Calculations on N2O4Sr (space group P-1, No. 2) with DFT-HSE06 yield a theoretical lowest direct bandgap of 4.55 eV, a crystal density of 2.44 g cm⁻³ and a formation energy with respect to competing phases of 152 meV/atom. Measurements on N2O4Sr (phase not stated) find a density of 2.8 g/cm³ (298 K).
With r²SCAN+rVV10, we obtain for I14K3Ti3 (space group P-1, No. 2) a theoretical lowest direct bandgap of 0.55 eV.
Calculations on AcNbO4 (space group I41/a, No. 88) with DFT-HSE06 yield a theoretical lowest direct bandgap of 6.08 eV.
With DFT-HSE06, we obtain for P2S6Zn2 (space group P-1, No. 2) a theoretical lowest direct bandgap of 3.93 eV.
With DFT-r2SCAN, we obtain for CaF5Li3 (space group Cmcm, No. 63) a theoretical lowest direct bandgap of 8.01 eV.
Calculations on Br5CsLa2 (space group I4/mcm, No. 140) with DFT-HSE06 yield a theoretical lowest direct bandgap of 0.81 eV.
With DFT-HSE06, we obtain for perovskite BiO3Rh a theoretical lowest direct bandgap of 1.99 eV.
Calculations on AgClHgS (space group P2/m, No. 10) with DFT-HSE06 yield a theoretical lowest direct bandgap of 2.29 eV.
With DFT-HSE06, we obtain for Dy2S3 (space group R-3c) (remark: 4f levels left out) a theoretical lowest direct bandgap of 3.63 eV. Measurements on Dy2S3 (γ, Th3P4-defect structure, I-43d) find an optical gap of 3.0 eV (optical absorption edge).
Calculations on Cu3KO2 (space group P-3m1, No. 164) with DFT-HSE06 yield a theoretical lowest direct bandgap of 2.81 eV, a crystal density of 3.66 g cm⁻³ and a formation energy with respect to competing phases of 27 meV/atom.
Calculations on Cs2S2Te (space group Cmc21, No. 36) with DFT-PBE yield a theoretical lowest direct bandgap of 1.17 eV.
Calculations on BeMg2N2 (space group P21/c, No. 14) with DFT-HSE06 yield a theoretical lowest direct bandgap of 4.09 eV.
Calculations on Cl6Sn2Zn (space group P21/c, No. 14) with DFT-HSE06 yield a theoretical lowest direct bandgap of 4.20 eV.
With DFT-HSE06, we obtain for CoOSeSr (space group P63mc, No. 186) a theoretical lowest direct bandgap of 3.46 eV.
With r²SCAN+U, we obtain for B3FeO6 (space group P63/m, No. 176) a theoretical lowest direct bandgap of 2.27 eV.
Calculations on Au2Br6ClRb (space group P-1, No. 2) with DFT-HSE06 yield a theoretical lowest direct bandgap of 1.71 eV.